Task: estimate the DFT-r2SCAN result for Cs2HgZnF6 (Fm-3m).
Answer: electron effective mass m_n* (density of states) 0.45 m0, effective density of states at the conduction band edge at 300 K 7.7e+18 cm⁻³, effective mass (holes) 1.1 m0, hole DOS effective mass 7.2 m0, effective valence band density of states (300 K) 4.9e+20 cm⁻³ and energy separation between the two highest valence bands 0.00 eV

Q: What does DFT-r2SCAN give for tetragonal CoRuZnGa intermetallic (I4̄m2, tetragonal)?
A: The Co 3d partial density of states at the Fermi level per eV per Co atom is 0.37, the Ru 4d partial density of states at the Fermi level per eV per Ru atom is 0.84, the Zn 3d partial density of states at the Fermi level per eV per Zn atom is 0.020, the Ga 4s partial density of states at the Fermi level per eV per Ga atom is 0.040 and the Ga 4p partial density of states at the Fermi level per eV per Ga atom is 0.17.

Task: estimate the DFT-r2SCAN result for cubic KTcF₆ (potassium technetium fluoride) (Fm3̄m, cubic).
Answer: net spin moment 0.2 μB per atom

Task: estimate the DFT-HSE06 result for monoclinic BaCaCoO₄ (barium calcium cobalt oxide) (P2₁/m, monoclinic).
Answer: computed smallest direct gap 3.28 eV

Task: estimate the GW (G0W0 from HSE06) result for CdIn2GeAs4 (I-42m).
Answer: computed smallest direct gap 0.55 eV, renormalisation factor Z at the valence-band maximum 0.75, quasiparticle weight at the conduction band minimum 0.77, computed band-gap energy (incl. SOC) 0.48 eV and computed direct band gap with SOC 0.48 eV

Task: estimate the r²SCAN+rVV10 shifted to the HSE06 gap result for Ag2TcCl4F2 (C2/m).
Answer: principal index of refraction at λ = 589 nm with vibration direction 38° from c 2.04, index of refraction at 42° to the a-axis for a wavelength of 589 nm 2.26 and refractive index n along [010] at λ = 589 nm 2.36

Q: What does DFT-r2SCAN give for orthorhombic Ca₂(SO₃)₂·H₂O (Pbcn, orthorhombic)?
A: The electron band mass is 3.00 m0.

Task: estimate the DFT-r2SCAN result for orthorhombic ScAgAlSn intermetallic (Pmmm, orthorhombic).
Answer: bulk modulus 86 GPa

Q: What does r²SCAN+rVV10 give for La3InSe2 (Immm)?
A: The plasma frequency ω_p is 2.42 eV, the Fermi-surface rms average of v_F is 4.85 ×10⁵ m/s, the ρλ is 41.6 ×10⁻¹⁶ Ω m², the smallest intraband plasma frequency is 2.15 eV, the ω_p,max is 2.59 eV and the ρ_0λ along the best axis is 33.5 ×10⁻¹⁶ Ω m².

Q: What does DFT-r2SCAN give for tetragonal GdNi₂Si₂ (gadolinium nickel silicide) (I4/mmm, tetragonal)?
A: The average volume of gadolinium atoms by Bader partitioning is 16.2 Å^3, the average volume of nickel atoms by Bader partitioning is 13.8 Å^3 and the average volume of silicon atoms by Bader partitioning is 15.6 Å^3.

Task: estimate the DFT-r2SCAN result for orthorhombic Hg₂GeO₄ (Fddd, orthorhombic).
Answer: in-plane conduction-band effective mass 0.35 m0, electron effective mass m_n* (density of states) 0.46 m0, effective density of states at the conduction band edge at 300 K 7.8e+18 cm⁻³, ΔE to next CB 2.68 eV, effective mass (holes) 3.3 m0 and in-plane m_h* 2.7 m0

Task: estimate the DFT-r2SCAN result for orthorhombic SmBS₃ (Pna2₁, orthorhombic).
Answer: electron effective mass along a 2.1 m0, effective electron mass in the b direction 2.4 m0 and effective electron mass in the c direction 3.2 m0

Q: What does r²SCAN+rVV10 give for tetragonal Cs₃Tl₂I₂Br₅ (I4/mmm, tetragonal)?
A: The imaginary dielectric function ε_2 (interband only) at 3 eV is 1.5 and the imaginary dielectric function ε_2 (interband only) at 5 eV is 1.0.

Q: What does DFT-r2SCAN give for monoclinic Sr₂N₂Cl (C2/c, monoclinic)?
A: The effective electron mass in the b direction is 0.40 m0, the electron effective mass at 6° from the c axis is 1.1 m0 and the CB effective mass m_e* at 6° from the a* direction is 8.1 m0.

Q: What does DFT-r2SCAN give for orthorhombic UCoSi₂ (uranium cobalt silicide) (Cmcm, orthorhombic)?
A: The g(E_F) is 0.60 per eV per atom.

Q: What does DFT-r2SCAN give for rhombohedral Y₂Mg₃Cu intermetallic (R3̄m, rhombohedral)?
A: The plasma frequency ω_p is 3.50 eV, the Fermi-surface rms average of v_F is 4.24 ×10⁵ m/s, the ρλ is 17.7 ×10⁻¹⁶ Ω m², the smallest intraband plasma frequency is 3.46 eV, the ω_p,max is 3.52 eV and the ρ_0λ along the best axis is 17.5 ×10⁻¹⁶ Ω m².